Computed values

[PBEsol] Ag4Hg2Ge2Te3SSe4 (space group P1, no. 1): formation energy from the elements = -0.1 eV per atom
[GAM] TaVO5 (space group Pnma) (remark: doubtful: it includes the strain energy of another functional's geometry): formation energy from the elements = -2.3 eV per atom